DFT results

At the PBEsol level, γ-TiAl in P4/mmm (-1% uniaxial strain along [100]) (remark: without LO-TO splitting) shows a highest Γ-point phonon frequency of 310 cm^-1.